Simulation summary

We ran r²SCAN on zinc selenide (P6_3/mmc) (remark: doubtful: it includes the strain energy of another functional's geometry) and found that its ΔE relative to the ZB phase is 341.8 meV atom⁻¹.